At the DFT-PBE level, Ni<sub>4</sub>PtFe<sub>5</sub> (Pmmm, no. 47) shows an E<sub>form</sub> of -0.09 eV atom⁻¹.